1. (10$\bar{1}$1) Ta$_{8}$Ni$_{7}$B$_{6}$ surface (P$\bar{6}$, no. 174), no spin: DFT (r2SCAN) surface energy 2.33 J/m²
2. CuSe$_{2}$ (101)/SnF$_{4}$ (001) stack: r2SCAN+rVV10 (remark: this method failed a lab check: work of separation) work of separation 0.231 J/m²
3. Pd(001) on MgCO3(10−14) (calcite structure): r2SCAN+rVV10 with HSE06 band edges electron barrier 3.07 eV
4. ZrTa3Re4 (P4/mmm): DFT (r2SCAN) formation energy -0.45 eV per atom
5. P63/mmc BN(0001) on R-3m Sr2NBr(0001), fit 2: r2SCAN+rVV10 work of separation 0.185 J/m², shortest distance across 3.44 Å, interface dipole -0.0332 eV
6. 1L phosphorene contacted by TiN (110): r2SCAN+rVV10 with HSE06 band edges (remark: the sheet didn't stay whole; this method failed a lab check: a barrier's change between two contacts, against spectra) electron barrier 0.434 eV, hole barrier 1.08 eV
7. R-3m PdCoO2(0001) on F-43m ZnS(111)A: r2SCAN+rVV10 (remark: this method failed a lab check: work of separation) work of separation 2.19 J/m²
8. Ba$_{4}$N$_{2}$Br (R$\bar{3}$m, no. 166): r2SCAN+rVV10 magnetic moment 0.00 μB per atom